formula, system, method, remark, minimum Mo–N bond length [Å], largest bond length d(Mo–N) [Å], Mo–O bond length to the surface [Å], "height along the surface normal, measured from the adsorbate-free slab's topmost heavy atom [Å]"
amorphous Al2O3 with 7.2 OH per nm², "Mo atom (in C8H25MoN4; bonded to 4 N, and to O of the surface) of reacted Mo(NMe2)4 (turned into C8H25MoN4 (with H from the slab, on O)), coverage 0.90 per nm²", r2SCAN+rVV10, "one small patch, and a learned potential made the glass; the surface is metastable, as it has a lower form; other products may be lower", 1.92, 2.25, 2.16, 1.2
a-SiO2 (4.1 OH/nm²), "Mo atom (in C12H31MoN4; bonded to 4 N, and to O of the surface) of reacted Mo(NtBu)2(NMe2)2 (turned into C12H31MoN4 (with H from the slab, on O)), coverage 0.34 per nm²", r2SCAN+rVV10, "one small patch, and a learned potential made the glass; the surface is metastable, as it has a lower form; other products may be lower", 1.74, 2.35, 2.08, 1.2